AlMe2F adsorbed on bare Cu(111), molecularly adsorbed at 1.14 per nm² / r²SCAN+rVV10 / shortest bond from adsorbate Al to surface Cu 2.67 Å / shortest bond from adsorbate F to surface Cu 2.17 Å / largest change in Al-F bond length on adsorption 0.072 Å / largest change in Al-C bond length on adsorption 0.033 Å
Al(CH3CH(CH2)CH3)3 adsorbed on Al-terminated θ-CuAl2(001) precovered with 21.9 Cu per nm², 1.83 nm² cell / rev-vdW-DF2 (remark: the layer has a lower arrangement that the search missed; the layer is metastable) / shortest bond from adsorbate Al to surface Cu 2.43 Å / shortest bond from adsorbate C to surface Cu 2.12 Å / longest Al-C bond length within the adsorbate 2.21 Å / longest C-C bond length within the adsorbate 1.54 Å